Simulation summary

[r2SCAN+rVV10] PbLiRb2Br5 in Cmc21, orthorhombic: electron effective mass m* = 0.81 m0
[DFT-r2SCAN] SnNp3Na3S8 in R-3m, rhombohedral: volume = 24.9 Å3/atom
[DFT-r2SCAN] Ni4MgCe in F-43m, cubic: CIE 1976 lightness = 82, a* value = -3, b* value = 8, chroma C* = 9
[DFT-r2SCAN] Al4ZnCu in I41/amd, tetragonal: C11 = 141 GPa, C12 = 67.7 GPa, C13 = 67.1 GPa, C33 = 147 GPa, C44 = 71.9 GPa, C66 = 72.3 GPa
[r2SCAN+rVV10] C4H4Br2CuN8O6 in P21/c, monoclinic: depth of the other spin channel's band edge below the valence band maximum = 0.30 eV, fully spin-polarised energy range at the bottom of the conduction band = 0.09 eV
[DFT-r2SCAN] NiCu4Au3 in I4/mmm: calculated SOC-corrected band gap = 0.00 eV
[DFT-r2SCAN] InPtNi2 in I4/mmm, tetragonal: Ni 3d orbital occupancy per atom = 8.9, barycentre of the filled part of the Ni 3d band referenced to the Fermi energy = -1.40 eV, Pt 5d orbital occupancy per atom = 9.1, barycentre of the filled part of the Pt 5d band referenced to the Fermi energy = -3.36 eV, In 5s orbital occupancy per atom = 1.2, barycentre of the filled part of the In 5s band referenced to the Fermi energy = -6.81 eV
[r2SCAN+U shifted to the HSE06 gap] YMnFeO5 in Pbam: calculated absorption onset energy minus bandgap = 1.02 eV, E_onset (direct absorption, α = 10/μm) = 3.70 eV, α at 589 nm (direct transitions only) = 0.00 per μm, ideal solar cell efficiency for a 0.5 μm thick absorber with direct absorption only = 1.2 %
[r2SCAN shifted to the HSE06 gap] PuCrIn2O8 in Cmmm, orthorhombic: calculated absorption onset energy minus bandgap = 0.30 eV, E_onset (direct absorption, α = 10/μm) = 2.98 eV, α at 589 nm (direct transitions only) = 2.1 per μm, ideal solar cell efficiency for a 0.5 μm thick absorber with direct absorption only = 17.1 %
[DFT-r2SCAN] Zr3Se in Pnma, orthorhombic: optical absorption per unit volume of a small spherical particle in water between 400 and 700 nm = 13 μm²/μm³, optical absorption per unit volume of a small spherical particle in water between 700 and 1350 nm = 4.2 μm²/μm³
[r2SCAN+rVV10] Nb3SeI4Cl3 in P3m1, trigonal: EFG V_zz (Cl) = -5.57 ×10²¹ V/m², quadrupole asymmetry parameter for chlorine = 0.12, abs(C_Q) for Cl = 11.0 MHz, highest nuclear quadrupole resonance frequency of chlorine = 5.51 MHz
[r2SCAN+rVV10] Y2Se3 in C2/c: E_f = -2.17 eV/atom